AgCa2LiI6 in R3 by r²SCAN -> density 4.372 g/cm³, mean distance to the nearest neighbour 3.023 Å, lattice constant a 7.692 Å, lattice constant c 21.27 Å, mean distance from the I site to its 4 nearest neighbours 3.103 Å
TiMo7 in P4/mmm by r²SCAN -> density 9.572 g/cm³, mean distance to the nearest neighbour 2.724 Å, lattice constant a 4.448 Å, lattice constant c 6.309 Å, mean distance from the Ti site to its 8 nearest neighbours 2.732 Å
InBr2 in C2/m by HSE06+D3 -> density 4.105 g/cm³, mean distance to the nearest neighbour 2.555 Å, lattice constant a 10.48 Å, lattice constant b 7.450 Å, lattice constant c 5.909 Å, β of the conventional cell 105.5 °; vs lab value: InBr2 (orthorhombic, Pnna): density = 4.22 g/cm³ (298 K)
Ag2Pd6Zr3Hf in I4mm by r²SCAN -> density 10.35 g/cm³, mean distance to the nearest neighbour 2.804 Å, lattice constant a 4.904 Å, lattice constant c 17.43 Å, mean distance from Hf to its 10 nearest neighbours 2.846 Å, mean distance from Zr to its 10 nearest neighbours 2.862 Å
CuRuMo3Nb3 in Pmm2 by r²SCAN -> density 9.585 g/cm³, mean distance to the nearest neighbour 2.565 Å, lattice constant a 5.022 Å, lattice constant b 5.032 Å, lattice constant c 5.013 Å, mean distance from the Cu site to its 12 nearest neighbours 2.812 Å
zinc-blende cadmium sulfide in F-43m, under uniaxial strain of -2% in the [110] direction by r²SCAN -> density 4.740 g/cm³, mean distance to the nearest neighbour 2.542 Å, shortest distance from Cd to its first shell of neighbours 2.542 Å, longest distance from Cd to its first shell of neighbours 2.544 Å, mean transverse strain 0.721 %; vs lab value: unstrained CdS (hawleyite, F-43m): density = 4.87 g/cm³ (calculated from X-ray cell)
SnMg2GeAs4 in I-4 by r²SCAN -> density 4.284 g/cm³, mean distance to the nearest neighbour 2.507 Å, lattice constant a 6.022 Å, lattice constant c 11.54 Å, mean distance from the Mg site to its 4 nearest neighbours 2.619 Å
Na2RbH3 in Immm by r²SCAN -> density 2.030 g/cm³, mean distance to the nearest neighbour 2.412 Å, lattice constant a 3.874 Å, lattice constant b 4.753 Å, lattice constant c 11.95 Å, mean distance from the Rb site to its 8 nearest neighbours 3.094 Å
Tl2SrO2 in R-3m by r²SCAN+D3(BJ) -> density 8.489 g/cm³, mean distance to the nearest neighbour 2.547 Å, lattice constant a 3.609 Å, lattice constant c 27.48 Å, mean distance from the Sr site to its 6 nearest neighbours 2.524 Å
Sn2Cd2SSe3 in Pmm2 by r²SCAN -> density 6.164 g/cm³, mean distance to the nearest neighbour 2.829 Å, lattice constant a 4.096 Å, lattice constant b 5.888 Å, lattice constant c 8.168 Å, mean distance from the Cd site to its 6 nearest neighbours 2.856 Å
Ge5S4Se in I4/mmm by r²SCAN -> density 4.652 g/cm³, mean distance to the nearest neighbour 2.583 Å, lattice constant a 3.855 Å, lattice constant c 27.41 Å, mean distance from the Ge site to its 6 nearest neighbours 2.731 Å
Ag2K3CsSb2 in Pm by HSE -> density 3.964 g/cm³, mean distance to the nearest neighbour 3.187 Å, lattice constant a 6.639 Å, lattice constant b 6.442 Å, lattice constant c 7.176 Å, β of the conventional cell 104.5 °